First-principles data

LDA gives a coherent, periodic multilayer of rock-salt-type SrO and BaO with layers parallel to (110) (3/1 cation-layer stacking, stress-free) (remark: not checked against measurements) an energy relative to 0.75 rock-salt SrO + 0.25 rock-salt BaO of 50.5 meV per formula unit.